LAK on r2SCAN geometries run on amorphous InGaZnO₄ generated with a cooling rate of 270 K/ps, O atom (bonded to 3 In and 1 Zn; 2.80 Å from the defect) at interstitial H (charge -1; as H on metal; nearest metals In at 1.8 Å, Zn at 2.0 Å, Zn at 2.5 Å, Ga at 3.2 Å and Zn at 3.2 Å) (remark: such values missed their lab check; a learned potential made the glass; usually not the lowest form at this charge; includes a lasting rearrangement of the glass) finished: ¹⁷O NMR quadrupolar coupling parameter C_Q = -1.54 MHz